Ca3SrBa2Te6 in C2/m, No. 12 was studied in r²SCAN, where its r2SCAN-calculated gap in the absence of spin-orbit effects equals 1.87 eV.
Within r²SCAN, InTe2O5F in C2221, No. 20 is found to have an average Bader volume per In atom of 11.6 Å³, an average Bader volume per Te atom of 17.5 Å³, an average Bader volume per O atom of 14.3 Å³ and an average Bader volume per F atom of 14.7 Å³.
Zn4Pd3Mg2 in C2/m, No. 12 was studied in r²SCAN, where its first-neighbor distance r(Zn–Zn) equals 2.58 angstrom, its NN Mg–Pd separation equals 2.62 angstrom and its NN Pd–Zn separation equals 2.64 angstrom.
Nb2CuSrO6F in I-4m2, No. 119 was studied in r²SCAN, where its magnitude of the Cu quadrupole coupling constant equals 30.1 MHz, its highest pure quadrupole resonance frequency of copper equals 15.0 MHz, its niobium electric field gradient (Vzz) equals 5.64 ×10²¹ V/m², its EFG asymmetry parameter η at the Nb site equals 0.89, its magnitude of the Nb quadrupole coupling constant equals 43.6 MHz and its highest pure quadrupole resonance frequency of niobium equals 6.79 MHz.
Within r²SCAN, CdTlBr2Cl in P4/mmm, No. 123 is found to have a r2SCAN-calculated gap in the absence of spin-orbit effects of 1.84 eV.
ThZrF8 in P21/c was studied in HSE06, where its calculated band gap Eg equals 8.2 eV.
WScC2 in R-3m, No. 166 was studied in r²SCAN, where its electronic density of states N(EF) with SO coupling equals 0.41 per eV per atom and its cohesive energy per atom with spin-orbit coupling (SOC) equals 7.17 eV per atom.
Hf3Mn2S8 in C2/m, No. 12 was studied in r2SCAN shifted to the HSE06 gap, where its refractive index n (λ → ∞) equals 2.76, its high-frequency dielectric constant equals 7.63, its refractive index at 589 nm equals 3.21, its long-wavelength birefringence equals 0.088, its birefringence value (Δn) at λ = 589 nm equals 0.277 and its lowest photon energy with direct absorption coefficient α_dir ≥ 1 μm⁻¹ equals 2.10 eV.